Simulation summary

Ge3SeTe2 (space group Pmmn), -2.4% strain applied along the [100] axis
functional: PET-OMat-S (machine-learned potential)
energy relative to the unstrained cell: 2.484 meV/atom
uniaxial stress, positive in tension: -1.286 GPa

CsAlTe2 (space group Immm), at 6 GPa
functional: HSE06
volume: 32.3 Å³ per atom